First-principles data

According to hybrid DFT (HSE06), Pb₄SSe₂Te [P2/m] (biaxially strained by +1.6% in the (001) plane, cell otherwise fixed) has a calculated energy gap of 0.72 eV.
At the HSE06+D3(BJ) level, CuAg₇S₄ [Cm] shows a calculated energy gap of 0.00 eV.
According to DFT (LDA), W4AlGa [Cmmm] has a calculated energy gap of 0.00 eV.
According to DFT-PBEsol, CdHgZn₂Te₂Se₂ [Cm] (remark: doubtful: the gap is so narrow that the bands may be crossed or inverted) has a calculated energy gap of 0.13 eV.
According to hybrid DFT (HSE06), Hf₂TiRu₃Fe₃Ge₃ [Imm2] has a calculated energy gap of 1.33 eV.
At the r2SCAN+SOC level, ZrPd2Cu [I4/mmm] shows a calculated energy gap of 0.00 eV.
At the HSEsol+SOC level, LuNbO4 [P2/c] shows a calculated energy gap of 4.92 eV.
In experiments on BP (F-43m), the band gap is 2.0 eV (zinc blende). According to evGW0@PBEsol, cubic boron phosphide has a calculated energy gap of 2.04 eV.